{"compound": "orthorhombic Cs2AgAuO2", "space_group": "Fmmm, #69", "method": "GGA-PBE", "remark": "doubtful", "hole mass (harmonic mean over directions) [m_e]": 3.387}
{"compound": "cubic B4PN3", "space_group": "P-43m, #215", "method": "LDA", "hole mass (harmonic mean over directions) [m_e]": 0.422}
{"compound": "orthorhombic TaPtSi2", "space_group": "Pmn21, #31", "method": "GGA-PBEsol", "lattice constant a [Å]": 3.497, "lattice constant b [Å]": 5.619, "lattice constant c [Å]": 6.337, "density [g/cm³]": 11.53, "mean distance to the nearest neighbour [Å]": 2.534, "shortest distance between two atoms [Å]": 2.502}
{"compound": "CrB-type SrSi(100) surface", "space_group": "Cmcm, #63", "system": "4.8 Å thick film", "method": "GGA-PBE", "mean distance to the nearest neighbour [Å]": 2.764, "distance between the film's outermost nuclei [Å]": 3.198, "shortest distance between two atoms [Å]": 2.411}
{"compound": "rhombohedral Mg2Sn2As3", "space_group": "R3m, #160", "method": "GGA-PBEsol", "remark": "doubtful: it includes the strain energy of another functional's geometry", "formation energy [eV per atom]": -0.2}
{"compound": "rhombohedral Sb", "space_group": "R-3m", "system": "(11-20) surface, 6.6 Å film", "method": "r²SCAN", "electron affinity [eV]": 4.4}
{"compound": "anatase-type ZrO2", "space_group": "I41/amd", "system": "(110) surface, 4.2 Å film", "method": "revPBE", "remark": "doubtful: it includes the strain energy of another functional's geometry", "surface energy [J/m²]": 1.6, "observed": "ZrO2 (monoclinic, P21/c): mean surface energy = 2.9 J/m² (surface enthalpy, hydrated surface, averaged over facets, calorimetry on nanoparticles)"}
{"compound": "trigonal In2AsSb", "space_group": "P3m1, #156", "method": "PET-OMAD-S (machine-learned potential)", "volume [Å³ per atom]": 31}
{"compound": "half-Heusler YNiSb", "system": "neutral Ni(Sb), 24-atom simulation cell", "method": "r²SCAN", "net spin moment of the cell [μB]": 0.926, "largest spin moment on one atom [μB]": 0.759}
{"compound": "monoclinic Cs5RbAu2Ge8", "space_group": "Pm, #6", "method": "MACE-MPA-0 (machine-learned potential)", "bulk modulus [GPa]": 16}
{"compound": "rhombohedral InAlAsBi", "space_group": "R3m, #160", "system": "Si(As), 1 out of 7", "method": "r2SCAN+SOC", "remark": "doubtful: it includes the strain energy of another functional's geometry", "substitution energy [eV]": 1.4}
{"compound": "monoclinic HfZrS4", "space_group": "C2/m, #12", "system": "ultrathin sheet, 1 layer thick", "method": "PBE+D3(BJ)", "ionization potential [eV]": 6.4}
{"compound": "monoclinic Mg10Al3In", "space_group": "Cm, #8", "method": "GGA-PBE", "density of states within about 0.4 eV of the Fermi level [states/eV per atom]": 0.380, "energy of mixing from Mg5In2 and Mg5Al2 in the C2/m structure [meV/atom]": 0.238}
{"compound": "rock-salt CsCl(110) surface", "system": "9.8 Å thick film", "method": "HSE", "ionization potential [eV]": 6.5, "observed": "CsCl (Pm-3m): ionisation energy = 7.71 eV (photoelectric threshold)"}
{"compound": "cubic MgAg2", "space_group": "Fd-3m, #227", "method": "r²SCAN", "density of states within about 0.4 eV of the Fermi level [states/eV per atom]": 0.386}
{"compound": "GeSiO4", "space_group": "I41md", "system": "(110) surface, 8.6 Å film", "method": "PBE0@PBE", "electron affinity [eV]": 4.6}